First-principles data

dissociation of adsorbed SiH3Cl into SiH2Cl* and H* on Si-terminated WSi2(112) (tetragonal phase) bearing 4.8 CH3 per nm², slab cell with a surface area of 1.24 nm² / RPBE//rev-vdW-DF2 (remark: the surface itself rearranges; the layer rearranges into a higher form than its reference, and a lower one may exist; the reactant is unbound in this method, so this means little) / transition-state energy relative to the adsorbed reactant: 1.94 eV
dissociation of adsorbed N2H4 into 2 adsorbed NH2 on Mo(110) with 1.1 preadsorbed C6H6 per nm², slab cell with a surface area of 1.75 nm² / optB88-vdW//rev-vdW-DF2 (remark: the same calculation in rev-vdW-DF2 missed its lab check on clean surfaces' barriers) / transition-state energy relative to the adsorbed reactant: 0.37 eV / ETS − E(separately adsorbed products): 3.16 eV
reaction Si3H8* → SiH3SiH2SiH2* + H* on Ru/Si-terminated CsCl-type RuSi(110) precovered with 12.3 F per nm², slab cell with a surface area of 0.97 nm² / rev-vdW-DF2 (remark: this method missed its lab check on clean surfaces' barriers; the surface itself rearranges; the layer rearranges into a lower form than its reference; an adsorbed state may be short-lived; it may split as it lands; the layer has a lower arrangement that the search missed; counts from the reactant's rearranged layer; may include a further rebuilding of the surface) / transition-state energy relative to the adsorbed reactant: 0.43 eV
elementary step Rh(MeNC(Me)NMe)(CO)2* → Rh(CH3NC(CH3)NCH2)(CO)2* + H* on an B-precovered (23.5 nm⁻²) Rh(111) slab, 1.57 nm² cell, Me-amd: N,N'-dimethylacetamidinate / r2SCAN+rVV10//rev-vdW-DF2 (remark: the same calculation in rev-vdW-DF2 missed its lab check on clean surfaces' barriers; the surface itself rearranges; an adsorbed state may be short-lived; the layer has a lower arrangement that the search missed; the search may have missed a lower arrangement of the layer; the slab's lower magnetic state isn't used) / transition-state energy relative to the adsorbed reactant: 0.42 eV